First-principles data

hydroxylated (-111) face of monoclinic-phase ZrO2 bearing 4.5 bridging OH groups per square nanometer, surface Zr atom (bonded to H and 6 O; 1.3 Å below the adsorbate-free surface's top heavy atom) beside the adsorbed product of the step O-Zr(C5H5)(NMe2)2* → O-ZrH(C5H5)(NMe2)* + MeN=CH2 (earlier: ZrCp(NMe2)3 binds at O-H and loses NMe2 as HNMe2), coverage = 0.75/nm2 by r2SCAN ΔSCF on r2SCAN+rVV10 geometries (remark: its lab check passed, but had no case like this; the product may have lower forms; less sure for a transition metal in a compound) → core-level Zr 3d5/2 binding-energy shift (relative to the substrate's own line) 0.03 eV, initial-state part of the Zr 3d5/2 shift (relative to the substrate's own line) 0.03 eV, final-state (screening) part of the Zr 3d5/2 shift (relative to the substrate's own line) 0.00 eV